Computed values

Crystal & Symmetry & System & Theory & Remark & Isotropic component of the aluminum-27 hyperfine interaction [MHz] & b(²⁷Al) = (A$_{∥}$ − A$_{iso}$)/2 [MHz] \\
\hline
aluminum nitride (AlN) & - & Ge$_\text{Al}$–Be$_\text{Al}$ complex, charge +1, spin 1/2, about C1 symmetry, nucleus: Al with 4 N at 1.86 to 1.90 Å, 1.88 Å from the atom with the most spin & PBEsol on HSE06 geometries & the isotropic part lacks core polarization & -21.9 & 0.88 \\
alpha-alumina & R-3c & Zr$_\text{Al}$–Zn$_\text{Al}$ complex, charge -1, spin 1/2, about C1 symmetry, nucleus: Al with 6 O at 1.78 to 2.01 Å, 3.64 Å from the atom with the most spin & PBEsol on HSE06 geometries & the isotropic part lacks core polarization & 38.0 & 1.28 \\